DFT results

Formula	Space group	System	Functional	Ionization energy [eV]
CaCrF6	R-3	(0001) surface, ending in half a plane of Ca over 3 F, from the bulk band edges	HSE06	10.28
(010)-oriented dirubidium trisulfide surface	Cmc21	S-terminated, with 2 S beneath, from the bulk band edges	r2SCAN+rVV10	4.73